Ca2 Ni2 O5 [P4/mmm], ε_biax = +3.6% in the (110) plane, all other strains zero by HSEsol (remark: doubtful) => calculated band gap 0.79 eV
As1 Fe1 Ni5 [P4/mmm], under an applied pressure of 2.5 GPa by PET-OMat-S (machine-learned potential) => volume 11.9 Å³/atom
C1 Fe1 Y2 [Immm], (001)-plane biaxial strain: +1% by SOGGA => volume 20.1 Å³/atom
Re8Ge [I4/mmm] by SevenNet-0 (machine-learned potential) => formation energy 0.11 eV/atom